First-principles data

Crystal & System & Method & Remark & Result \\
\hline
a-SiO2 (4.1 OH/nm²) & reaction O-H* + Hf(MeCp)2Me2 → O-Hf(MeCp)Me2* + MeCpH (Hf(MeCp)2Me2 = dimethylbis(methylcyclopentadienyl)hafnium), 1.45 nm² surface unit cell & ωB97M-V//r²SCAN+rVV10 & r2SCAN+rVV10 missed its lab check on barriers; one patch of a glass that a learned potential made; the saddle may be that of another motion; the slab has a lower form & ΔE‡ (from the adsorbed state) 1.29 eV; ΔETS (vs. separated reactants) 0.18 eV \\
a-HfO2 with 6.7 OH/nm² & reaction O-H* + ZrCl4 → O-ZrCl3* + HCl (first ligand exchange), surface cell area 1.19 nm² & RPBE//r²SCAN+rVV10 & r2SCAN+rVV10 missed its lab check on barriers; one patch of a glass that a learned potential made; the saddle may be that of another motion & transition-state energy relative to the adsorbed state 0.86 eV; relative energy of the transition state (zero = separated reactants) -0.01 eV; reverse barrier from the adsorbed products 0.02 eV; energetic span δE, max(Ej − Ei) with state j after state i, desorption included 0.86 eV \\
Si(100)-(2×1) surface with every surface dimer terminated by one H per atom & etch step (*Si)2(*SiH)SiH + HF(g) → (*Si)2SiHF + *SiH2 (HF breaking the Si-Si dimer bond), surface unit cell of 1.18 nm² & rev-vdW-DF2//r²SCAN+rVV10 & r2SCAN+rVV10 missed its lab check on barriers & ΔE‡ relative to the adsorbed state 1.44 eV; apparent activation barrier relative to the separated reactants 1.25 eV; reverse activation barrier, Ea,rev 2.40 eV; highest overall barrier between any state and a later state on the energy profile 1.44 eV \\
TiN(100) (clean surface) & reaction C4H9S* + H2O → BuSH + OH* at a full inhibitor layer of butanethiol (bound by BuSH → C4H9S* + ½ H2; 5.6 per nm²), 1.78 nm² surface unit cell & RPBE//r²SCAN+rVV10 & r2SCAN+rVV10 missed its lab check on layers' densities and losses; includes a rearrangement of the surface & ΔE‡ (from the adsorbed state) 0.08 eV \\
Ge(100)-(2×1) with H-Ge-Ge-H surface dimers (one H per dimer atom) & reaction SiH3Me → SiH2Me* + H* (SiH3Me = methylsilane), 1.28 nm² surface unit cell & optB88-vdW//r²SCAN+rVV10 & r2SCAN+rVV10 missed its lab check on barriers & ΔE‡ (from the adsorbed state) 1.61 eV; ΔETS (vs. separated reactants) 1.29 eV \\
clean (0001) surface of ruthenium & reaction Mo(MeCp)(CO)2(NO) → Mo(MeCp)(CO)2* + NO* (Mo(MeCp)(CO)2(NO) = dicarbonyl(methylcyclopentadienyl)(nitrosyl)molybdenum), 1.01 nm² surface unit cell & r²SCAN+rVV10 & this method missed its lab check on barriers & ΔE‡ (from the adsorbed state) 0.69 eV; ΔETS (vs. separated reactants) -4.31 eV \\
Nb(110) whose terrace holds 0.8 F atoms per nm² & etch step *NbF2 + *F → NbF3(g) (the Nb is an adatom, and takes F from the terrace), surface unit cell of 1.23 nm² & RPBE//r²SCAN+rVV10 & not checked against measurements & activation barrier 0.59 eV; reverse activation energy from an intermediate 0.41 eV \\
Cu2O(100) slab with 5.6 bridge-bonded OH per nm² (native Cu oxide model) & reaction butanal → C4H7O* + H* (as an enolate), 1.43 nm² surface unit cell & r²SCAN+rVV10 & this method missed its lab check on barriers; a lower path may exist & ΔE‡ (from the adsorbed state) 1.44 eV; ΔETS (vs. separated reactants) 0.70 eV \\
hydroxylated monoclinic ZrO2(-111) with 4.5 bridging OH/nm² & reaction O-HfCl3* + H2O → O-HfCl2(OH)* + HCl (co-reactant's ligand exchange; following O-H* + HfCl4 → O-HfCl3* + HCl; the grafted Hf is bonded to two O and one OH of the surface), surface cell area 1.33 nm² & RPBE//r²SCAN+rVV10 & r2SCAN+rVV10 missed its lab check on barriers; a higher saddle may lie on the way; a lower path may exist; the barrier may be largely the molecule's release from another site; the products lie above the transition state; the saddle covers only part of the step & transition-state energy relative to the adsorbed state 0.93 eV; relative energy of the transition state (zero = separated reactants) 0.22 eV; energetic span δE, max(Ej − Ei) with state j after state i, desorption included 1.13 eV \\
β-Si3N4(0001) with 6.0 NH2 and 6.0 NH per nm² & reaction N-H* + SiH3(NSi2H6) → N-SiH3* + disilazane (first ligand exchange), 1.50 nm² cell & HSE06-D3(BJ)//r²SCAN+rVV10 & r2SCAN+rVV10 missed its lab check on barriers; a higher saddle may lie on the way; a lower path may exist & transition-state energy relative to the adsorbed state 0.90 eV; relative energy of the transition state (zero = separated reactants) 0.29 eV; reverse barrier from the adsorbed products 1.02 eV; energetic span δE, max(Ej − Ei) with state j after state i, desorption included 0.90 eV \\
AlN(10-10), with one NH2 on each top Al and one H on each top N & reaction NH2* + aniline → NHPh* + NH3 (surface group's replacement), 0.93 nm² cell & rev-vdW-DF2//r²SCAN+rVV10 & not checked against measurements; a lower path may exist & transition-state energy above the adsorbed reactants 1.54 eV; transition state energy ETS referenced to the non-interacting reactants 0.99 eV; reverse barrier from the adsorbed products 0.03 eV \\
a-Al2O3 (7.2 OH/nm²) & reaction O-H* + PH2(tBu) → O-PH(tBu)* + H2 (PH2(tBu) = (tert-butyl)phosphine), 1.11 nm² surface unit cell & optB88-vdW//r²SCAN+rVV10 & r2SCAN+rVV10 missed its lab check on barriers; a lower path may exist; one patch of a glass that a learned potential made; the slab has a lower form & ΔE‡ (from the adsorbed state) 2.53 eV; ΔETS (vs. separated reactants) 1.51 eV \\
otherwise hydrogen-terminated Si(001) 2x1 surface & reaction C2H2(g) → C2H2* (addition to dangling bonds; one C atom bonds to each site) at the two atoms of one dimer (bare Ge and bare Ge), surface cell area 2.36 nm² & RPBE//r²SCAN+rVV10 & r2SCAN+rVV10 missed its lab check on barriers & transition-state energy relative to the adsorbed state 0.23 eV; relative energy of the transition state (zero = separated reactants) 0.20 eV; barrier for the reverse reaction 1.63 eV \\
Cl-covered Si(001)-2×1, strained by −3.0% in its plane & reaction Sn (second layer) + Si (top layer) → Sn (top layer) + Si (second layer) (direct exchange between the top two layers; the two bonded atoms swap places directly, with no adatom or vacancy to help), 2.22 nm² cell & RPBE//r²SCAN+rVV10 & not checked against measurements & activation barrier 2.22 eV; barrier for the reverse reaction 2.39 eV; energetic span δE, max(Ej − Ei) with state j after state i 2.22 eV \\